Calculated properties

r2SCAN+rVV10 predicts that the reaction O-H* + HfCp(NMe2)3 → O-Hf(C5H5)(NMe2)2* + HNMe2 (HfCp(NMe2)3 = (cyclopentadienyl)tris(dimethylamido)hafnium) at a full inhibitor layer of methanesulfonic acid (bound by MeSO3H + OH* → CH3SO3* + H2O; 4.2 per nm²) on non-crystalline HfO2 with 6.7 surface OH groups per square nanometer (slab cell with a surface area of 1.19 nm²) (remark: an unconfirmed saddle; one patch of a glass that a learned potential made) has an interatomic distance between the reacting hydrogen and nitrogen atoms at the transition state of 1.58 Å, an interatomic distance between the reacting hafnium and oxygen atoms at the transition state of 2.02 Å, an interatomic distance between the reacting oxygen and hydrogen atoms at the transition state of 1.10 Å and an interatomic distance between the reacting hafnium and nitrogen atoms at the transition state of 2.34 Å.